Calculated properties

When cubic manganese ditelluride (Fd-3m) is calculated with LDA (VWN) (remark: doubtful: it includes the strain energy of another functional's geometry), the energy relative to the R-3m phase is -0.22 meV/atom.
We ran hybrid DFT (HSE06) on BSe (P63/mmc) (remark: doubtful: it includes the strain energy of another functional's geometry) and found that its energy relative to the R-3m phase is 1357 meV/atom.
We ran DFT (r2SCAN) on 1T-nickel ditelluride (P-3m1) (remark: doubtful: it includes the strain energy of another functional's geometry) and found that its energy relative to the R-3m phase is -30.52 meV/atom.
When B1 zinc monoselenide is calculated with DFT (r2SCAN) (remark: doubtful: it includes the strain energy of another functional's geometry), the energy relative to the R-3m phase is 181.4 meV/atom.
When hexagonal MgGe2 (P6/mmm) is calculated with PET-MAD-S 1.6 (machine-learned potential), the energy relative to the R-3m phase is 265.0 meV/atom.
When P (Im-3m) is calculated with RPA@r2SCAN, the energy relative to the R-3m phase is 753.1 meV/atom.
When hexagonal titanium(IV) selenide (P63/mmc) is calculated with RPA@r2SCAN, the energy relative to the R-3m phase is 118.8 meV/atom.
We ran WC on tetragonal SnSb3 (I4/mmm) (remark: doubtful: it includes the strain energy of another functional's geometry) and found that its energy relative to the R-3m phase is 6.91 meV/atom.